First-principles data

crystal; symmetry; case; theory; remark; formation energy [eV per atom]; experiment
Sb3Se8; R-3; -; r2SCAN; doubtful: it includes the strain energy of another functional's geometry; -0.02; -
In2PO5; P-1; -; LDA; -; -2.16; -
VNbAs2Br2; Cm; sheet, 1 layer; PBE+D3(BJ); -; -0.30; -
Hf4CN3; C2/m; -; r2SCAN; -; -1.84; -
Ga2Al2SbAs3; Pm; -; LDA; -; -0.31; -
TlInTe5; I-4; -; PBEsol; -; -0.11; -
Sc3InN4; Pmmm; -; r2SCAN; -; -1.60; -
CuSn3O4; Pmm2; -; PBE+D3(BJ); -; -1.07; -
3R-NbSe2; R3m; -; r2SCAN; doubtful: it includes the strain energy of another functional's geometry; -0.97; -
Ni2PI; Cm; -; PBE; -; -0.21; -
Hf3ZrSe8; P2/m; -; rev-vdW-DF2; -; -1.40; -
CrFeNiCu; P4mm; -; PBE; doubtful: it includes the strain energy of another functional's geometry; 0.15; -
Hf3W3C5; Cm; -; r2SCAN; -; -0.58; -
Ga6AsP4N; P1; -; LAK; doubtful: it includes the strain energy of another functional's geometry; -0.48; -
In4AsN3; Pm-3m; -; PBE; doubtful: it includes the strain energy of another functional's geometry; 0.61; -
AgInI4; P2/m; -; r2SCAN; doubtful: it includes the strain energy of another functional's geometry; -0.66; -
Si5C; I-4m2; -; LDA; doubtful: it includes the strain energy of another functional's geometry; 0.23; -
PtNiGe2; Pmc21; -; PBEsol; doubtful: it includes the strain energy of another functional's geometry; -0.43; -
Mg2Hg2SeTe3; Pm; -; PBE+D3(BJ); -; -0.50; -
Si3C2Ge; P2_1; -; LDA; -; 0.15; -
Li2BaSrB6S12; P1; -; PET-OMAD-S (machine-learned potential); -; -0.92; -
TaNb2Co8Ni; Pmm2; -; PBE; -; -0.21; -
SnSiO4; Cmmm; -; PBEsol; -; -2.12; -
zinc-blende CdSe; F-43m; -; PBE; -; -0.62; CdSe (P63mc): formation enthalpy -136.4 kJ/mol
MnP-type PdGe; Pnma; -; PBE; -; -0.45; -
Sr3Ca2O5; C2/m; -; SevenNet-0+D3(BJ) (machine-learned potential); -; -2.97; -
2H-PbI2; -; -; PET-MAD-S 1.6+D3(BJ) (machine-learned potential); -; -1.00; formation enthalpy -41.85 kcal/mol (CdI2 type, 298 K)
Si3HfO8; Pmmm; -; PBEsol; -; -2.72; -
HfZrSe2Te2; P2/m; -; rVV10; -; -1.04; -
α-cristobalite SiO2; -; -; PBEsol; -; -2.77; formation enthalpy -3.14 eV/atom (α-cristobalite, 298 K)
CoPt2Si6; Immm; -; SevenNet-l3i5 (machine-learned potential); -; -0.47; -
RuNiSi2; P2_1; -; optB88-vdW; doubtful: it includes the strain energy of another functional's geometry; -0.46; -